Simulation summary

orthorhombic SrLaAl$_{3}$O$_{7}$ (Cmm2), valence-band holes
functional: r2SCAN + SOC
remark: The holes are so heavy that they may hop rather than move in bands, which the calculation assumes
900 K Seebeck coefficient when doped to 1e+18 carriers per cubic centimeter: 839 uV/K
900 K Seebeck coefficient when doped to 1e+19 carriers per cubic centimeter: 641 uV/K
900 K Seebeck coefficient when doped to 1e+20 carriers per cubic centimeter: 443 uV/K
900 K Seebeck coefficient when doped to 1e+21 carriers per cubic centimeter: 245 uV/K

RbCu3S2 (C2/m), electrons
functional: HSE06 + SOC
900 K Seebeck coefficient when doped to 1e+18 carriers per cubic centimeter: -486 uV/K
900 K Seebeck coefficient when doped to 1e+19 carriers per cubic centimeter: -292 uV/K
900 K Seebeck coefficient when doped to 1e+20 carriers per cubic centimeter: -128 uV/K

rhombohedral CdGaSbSe (R3m), n-type carriers
functional: r2SCAN + SOC
remark: The undoped crystal's own electrons and holes change the coefficient by 10 μV/K or more up to 10¹⁸ per cm³ at 900 K, and the second set's often at heavier doping and lower temperature too. Those values hang on the gap, and on giving electrons and holes the same relaxation time. r2SCAN usually makes a gap too narrow. HSE06 gives these bands a gap of 0.74 eV
900 K Seebeck coefficient when doped to 1e+18 carriers per cubic centimeter: -249 uV/K
900 K Seebeck coefficient when doped to 1e+19 carriers per cubic centimeter: -157 uV/K
900 K Seebeck coefficient when doped to 1e+20 carriers per cubic centimeter: -118 uV/K

HfNi3 (R-3m), holes
functional: HSE06 + SOC
900 K Seebeck coefficient when doped to 1e+18 carriers per cubic centimeter: 5 uV/K
900 K Seebeck coefficient when doped to 1e+19 carriers per cubic centimeter: 5 uV/K
900 K Seebeck coefficient when doped to 1e+20 carriers per cubic centimeter: 6 uV/K
900 K Seebeck coefficient when doped to 1e+21 carriers per cubic centimeter: 19 uV/K

monoclinic BaZr(AsO$_{4}$)$_{2}$ (C2/m), valence-band holes
functional: HSE06 + SOC
900 K Seebeck coefficient when doped to 1e+18 carriers per cubic centimeter: 836 uV/K
900 K Seebeck coefficient when doped to 1e+19 carriers per cubic centimeter: 637 uV/K
900 K Seebeck coefficient when doped to 1e+20 carriers per cubic centimeter: 439 uV/K
900 K Seebeck coefficient when doped to 1e+21 carriers per cubic centimeter: 243 uV/K

tetragonal Sr$_{3}$Sc$_{2}$O$_{6}$ (I4/mmm), valence-band holes
functional: HSE06 + SOC
900 K Seebeck coefficient when doped to 1e+18 carriers per cubic centimeter: 693 uV/K
900 K Seebeck coefficient when doped to 1e+19 carriers per cubic centimeter: 495 uV/K
900 K Seebeck coefficient when doped to 1e+20 carriers per cubic centimeter: 300 uV/K
900 K Seebeck coefficient when doped to 1e+21 carriers per cubic centimeter: 136 uV/K

β-AgGaO$_{2}$, n-type carriers
functional: r2SCAN + SOC
remark: The undoped crystal's own electrons and holes change the coefficient by 10 μV/K or more up to 10¹⁸ per cm³ at 600 K and up to 10¹⁹ at 900 K, and the second set's often at heavier doping and lower temperature too. Those values hang on the gap, and on giving electrons and holes the same relaxation time. r2SCAN usually makes a gap too narrow. HSE06 gives these bands a gap of 1.78 eV
900 K Seebeck coefficient when doped to 1e+18 carriers per cubic centimeter: -301 uV/K
900 K Seebeck coefficient when doped to 1e+19 carriers per cubic centimeter: -253 uV/K
900 K Seebeck coefficient when doped to 1e+20 carriers per cubic centimeter: -109 uV/K

Ca2Bi2O2Se3 (C2/m), electrons
functional: HSE06 + SOC
900 K Seebeck coefficient when doped to 1e+18 carriers per cubic centimeter: -610 uV/K
900 K Seebeck coefficient when doped to 1e+19 carriers per cubic centimeter: -509 uV/K
900 K Seebeck coefficient when doped to 1e+20 carriers per cubic centimeter: -315 uV/K
900 K Seebeck coefficient when doped to 1e+21 carriers per cubic centimeter: -134 uV/K

tetragonal MgBeSi$_{2}$As$_{4}$ (I$\bar{4}$), valence-band holes
functional: r2SCAN + SOC
900 K Seebeck coefficient when doped to 1e+18 carriers per cubic centimeter: 694 uV/K
900 K Seebeck coefficient when doped to 1e+19 carriers per cubic centimeter: 497 uV/K
900 K Seebeck coefficient when doped to 1e+20 carriers per cubic centimeter: 305 uV/K
900 K Seebeck coefficient when doped to 1e+21 carriers per cubic centimeter: 145 uV/K

NdPdAs (P63/mmc), holes
functional: r2SCAN + SOC
remark: The undoped crystal's own electrons and holes change the coefficient by 10 μV/K or more up to 10²⁰ per cm³ at 300 K, up to 10²¹ at 600 K and up to 10²¹ at 900 K, and the second set's often at heavier doping and lower temperature too. Those values, of which some even have their sign reversed, hang on the overlap, and on giving electrons and holes the same relaxation time. r2SCAN can close a real gap. In the DFT code and without spin-orbit coupling, HSE06 gives these bands no gap
900 K Seebeck coefficient when doped to 1e+18 carriers per cubic centimeter: -15 uV/K
900 K Seebeck coefficient when doped to 1e+19 carriers per cubic centimeter: -14 uV/K
900 K Seebeck coefficient when doped to 1e+20 carriers per cubic centimeter: -12 uV/K
900 K Seebeck coefficient when doped to 1e+21 carriers per cubic centimeter: 16 uV/K

CaGeO$_{3}$ wollastonite, valence-band holes
functional: HSE06 + SOC
remark: The holes are so heavy that they may hop rather than move in bands, which the calculation assumes
900 K Seebeck coefficient when doped to 1e+18 carriers per cubic centimeter: 827 uV/K
900 K Seebeck coefficient when doped to 1e+19 carriers per cubic centimeter: 629 uV/K
900 K Seebeck coefficient when doped to 1e+20 carriers per cubic centimeter: 431 uV/K
900 K Seebeck coefficient when doped to 1e+21 carriers per cubic centimeter: 234 uV/K

fibrous red P (P-1), holes
functional: HSE06 + SOC
900 K Seebeck coefficient when doped to 1e+18 carriers per cubic centimeter: 715 uV/K
900 K Seebeck coefficient when doped to 1e+19 carriers per cubic centimeter: 517 uV/K
900 K Seebeck coefficient when doped to 1e+20 carriers per cubic centimeter: 321 uV/K
900 K Seebeck coefficient when doped to 1e+21 carriers per cubic centimeter: 137 uV/K

orthorhombic Bi$_{2}$Se$_{3}$, n-type carriers
functional: HSE06 + SOC
900 K Seebeck coefficient when doped to 1e+18 carriers per cubic centimeter: -497 uV/K
900 K Seebeck coefficient when doped to 1e+19 carriers per cubic centimeter: -416 uV/K
900 K Seebeck coefficient when doped to 1e+20 carriers per cubic centimeter: -224 uV/K
900 K Seebeck coefficient when doped to 1e+21 carriers per cubic centimeter: -76 uV/K

tetragonal Hf$_{2}$TiPt$_{4}$Sb$_{4}$ (I$\bar{4}$2m), valence-band holes
functional: HSE06 + SOC
900 K Seebeck coefficient when doped to 1e+18 carriers per cubic centimeter: 691 uV/K
900 K Seebeck coefficient when doped to 1e+19 carriers per cubic centimeter: 504 uV/K
900 K Seebeck coefficient when doped to 1e+20 carriers per cubic centimeter: 308 uV/K
900 K Seebeck coefficient when doped to 1e+21 carriers per cubic centimeter: 131 uV/K

orthorhombic LiAg$_{3}$O$_{2}$ (Ibam), valence-band holes
functional: HSE06 + SOC
900 K Seebeck coefficient when doped to 1e+18 carriers per cubic centimeter: 714 uV/K
900 K Seebeck coefficient when doped to 1e+19 carriers per cubic centimeter: 516 uV/K
900 K Seebeck coefficient when doped to 1e+20 carriers per cubic centimeter: 324 uV/K
900 K Seebeck coefficient when doped to 1e+21 carriers per cubic centimeter: 162 uV/K

monoclinic YSc$_{2}$In$_{3}$Se$_{6}$ (C2/m), valence-band holes
functional: r2SCAN + SOC
remark: The undoped crystal's own electrons and holes change the coefficient by 10 μV/K or more up to 10¹⁸ per cm³ at 600 K and up to 10¹⁹ at 900 K, and the second set's often at heavier doping and lower temperature too. Those values hang on the gap, and on giving electrons and holes the same relaxation time. r2SCAN usually makes a gap too narrow
900 K Seebeck coefficient when doped to 1e+18 carriers per cubic centimeter: 180 uV/K
900 K Seebeck coefficient when doped to 1e+19 carriers per cubic centimeter: 214 uV/K
900 K Seebeck coefficient when doped to 1e+20 carriers per cubic centimeter: 109 uV/K

rhombohedral CaTi(BO$_{3}$)$_{2}$ (R$\bar{3}$), n-type carriers
functional: r2SCAN + SOC
remark: The electrons are so heavy that they may hop rather than move in bands, which the calculation assumes
900 K Seebeck coefficient when doped to 1e+18 carriers per cubic centimeter: -915 uV/K
900 K Seebeck coefficient when doped to 1e+19 carriers per cubic centimeter: -716 uV/K
900 K Seebeck coefficient when doped to 1e+20 carriers per cubic centimeter: -518 uV/K
900 K Seebeck coefficient when doped to 1e+21 carriers per cubic centimeter: -319 uV/K

monoclinic SrCa$_{4}$O$_{5}$ (C2/m), valence-band holes
functional: r2SCAN + SOC
900 K Seebeck coefficient when doped to 1e+18 carriers per cubic centimeter: 820 uV/K
900 K Seebeck coefficient when doped to 1e+19 carriers per cubic centimeter: 622 uV/K
900 K Seebeck coefficient when doped to 1e+20 carriers per cubic centimeter: 425 uV/K
900 K Seebeck coefficient when doped to 1e+21 carriers per cubic centimeter: 234 uV/K

Cu3VTeS3 (R3m), holes
functional: r2SCAN + SOC
remark: The undoped crystal's own electrons and holes change the coefficient by 10 μV/K or more up to 10¹⁸ per cm³ at 900 K, and the second set's often at heavier doping and lower temperature too. Those values hang on the gap, and on giving electrons and holes the same relaxation time. r2SCAN usually makes a gap too narrow. HSE06 gives these bands a gap of 1.56 eV
900 K Seebeck coefficient when doped to 1e+18 carriers per cubic centimeter: 457 uV/K
900 K Seebeck coefficient when doped to 1e+19 carriers per cubic centimeter: 459 uV/K
900 K Seebeck coefficient when doped to 1e+20 carriers per cubic centimeter: 283 uV/K
900 K Seebeck coefficient when doped to 1e+21 carriers per cubic centimeter: 136 uV/K

triclinic HgTeO$_{3}$ (P$\bar{1}$), valence-band holes
functional: r2SCAN + SOC
900 K Seebeck coefficient when doped to 1e+18 carriers per cubic centimeter: 757 uV/K
900 K Seebeck coefficient when doped to 1e+19 carriers per cubic centimeter: 559 uV/K
900 K Seebeck coefficient when doped to 1e+20 carriers per cubic centimeter: 362 uV/K
900 K Seebeck coefficient when doped to 1e+21 carriers per cubic centimeter: 176 uV/K

MgZn3O4 (Cm), electrons
functional: r2SCAN + SOC
900 K Seebeck coefficient when doped to 1e+18 carriers per cubic centimeter: -462 uV/K
900 K Seebeck coefficient when doped to 1e+19 carriers per cubic centimeter: -269 uV/K
900 K Seebeck coefficient when doped to 1e+20 carriers per cubic centimeter: -106 uV/K

Fe3Al2Si4 (Cmcm), holes
functional: r2SCAN + SOC
remark: The undoped crystal's own electrons and holes change the coefficient by 10 μV/K or more up to 10²¹ per cm³ at 300 K, up to 10²¹ at 600 K and up to 10²¹ at 900 K, and the second set's often at heavier doping and lower temperature too. Those values hang on the overlap, and on giving electrons and holes the same relaxation time
900 K Seebeck coefficient when doped to 1e+18 carriers per cubic centimeter: 5 uV/K
900 K Seebeck coefficient when doped to 1e+19 carriers per cubic centimeter: 5 uV/K
900 K Seebeck coefficient when doped to 1e+20 carriers per cubic centimeter: 5 uV/K
900 K Seebeck coefficient when doped to 1e+21 carriers per cubic centimeter: 4 uV/K

BaS3 (P-421m), holes
functional: r2SCAN + SOC
900 K Seebeck coefficient when doped to 1e+18 carriers per cubic centimeter: 777 uV/K
900 K Seebeck coefficient when doped to 1e+19 carriers per cubic centimeter: 578 uV/K
900 K Seebeck coefficient when doped to 1e+20 carriers per cubic centimeter: 382 uV/K
900 K Seebeck coefficient when doped to 1e+21 carriers per cubic centimeter: 196 uV/K

InPS4 (I-4), electrons
functional: HSE06 + SOC
900 K Seebeck coefficient when doped to 1e+18 carriers per cubic centimeter: -691 uV/K
900 K Seebeck coefficient when doped to 1e+19 carriers per cubic centimeter: -494 uV/K
900 K Seebeck coefficient when doped to 1e+20 carriers per cubic centimeter: -306 uV/K
900 K Seebeck coefficient when doped to 1e+21 carriers per cubic centimeter: -150 uV/K